| formula | system | functional | remark | result |
|---|---|---|---|---|
| reaction AlI3* → AlI2* + I* on Al-terminated γ-TiAl(110) precovered with 8.8 Cl per nm² | 1.37 nm² of surface per periodic cell | optB88-vdW//rev-vdW-DF2 | the same calculation in rev-vdW-DF2 missed its lab check on clean surfaces' barriers; the surface itself rearranges; the layer rearranges into a higher form than its reference, and a lower one may exist; the layer has a lower arrangement that the search missed; the search may have missed a lower arrangement of the layer; may include a further rebuilding of the surface; the layer is metastable | E<sub>TS</sub> − E<sub>IS</sub>, with the adsorbed reactant as initial state 0.58 eV |
| c-boron nitride | N-site O next to B-site C, charge -1, Cs symmetry, atom: the defect's O, with 3 B as neighbours | r2SCAN meta-GGA | - | largest eigenvalue of the on-site force-constant matrix (all other atoms held fixed) 39.6 eV/Å²; on-site force constant along the intermediate principal axis (all other atoms fixed) 38.7 eV/Å²; minimum principal value of the onsite force-constant tensor Φ<sub>ii</sub> (all other atoms clamped) 15.7 eV/Å² |